| Compound | Symmetry | Method | E$_{form}$ [eV/atom] |
|---|---|---|---|
| SnCdO2 | Cm | SevenNet-0+D3(BJ) (machine-learned potential) | -1.19 |